DFT results

r2SCAN+SOC gives Tl₂NbSCl₅ (space group I4mm) a magnitude of the valence-band spin splitting of 0.00 meV, a k-linear spin-splitting coefficient of the valence band of 0.07 eV Å and a conduction-band spin splitting of 0.00 meV.
r²SCAN predicts that MgPd6Au2 (space group P42/mnm) has an average Bader charge of Mg of 1.64 e, an average Bader charge of Pd of -0.14 e and an average Bader charge of Au of -0.41 e.
r2SCAN+rVV10 shifted to the HSE06 gap predicts that Tl2SeCl6 (space group Fm-3m) has a n(0) of 2.32, an electronic contribution to the dielectric constant of 5.38, a n(589 nm) of 2.47, an Abbe's number of 10, a direct absorption onset at α = 1 μm⁻¹ of 3.28 eV and a theoretical absorption onset relative to the band gap of 0.23 eV.
r²SCAN predicts that the Fe-Rh-Ir compound FeRh₃Ir₄ (space group C2/m) has a density of electronic states at ε_F of 0.98 per eV per atom.